Computed values

With PBE+D3, we obtain for a sheet of InSe (two layers, turned 180°, Se over Se) a theoretical direct gap E_g,dir of 1.308 eV.

Calculations on HgNb3 (space group Pm-3n) with DFT (LDA) yield a DOS near E_F (about ±0.4 eV) of 1.252 states/eV per atom.

With PET-OMat-S (machine-learned potential), we obtain for NbTaCN (space group Pma2) (2 + 2 superlattice) a cell volume per atom of 11.0 Å³/atom.

With PBE+D3(BJ), we obtain for a two-dimensional (2D) nanosheet of niobium(IV) sulfide (NbS2) (two layers, turned 180°, S over S) a lattice constant a of 3.327 Å, a mean nearest-neighbour distance of 2.468 Å, a distance between the outermost atomic planes of 9.447 Å and a distance between the centres of the two layers of 6.338 Å.

Calculations on cubic barium metastannate (space group Pm-3m) with MACE-MPA-0 (machine-learned potential) yield an E_form of -2.33 eV atom⁻¹.

With revPBE+D3(BJ)-ATM, we obtain for a sheet of Y2Te2Se an E_form of -1.42 eV atom⁻¹.

With HSE06@PBE, we obtain for LiRbS (space group P4/nmm) a theoretical electronic band gap of 3.84 eV.

Calculations on WTaS4 (space group P-6m2) with DFT (LDA) yield a DOS near E_F (about ±0.4 eV) of 0.332 states/eV per atom.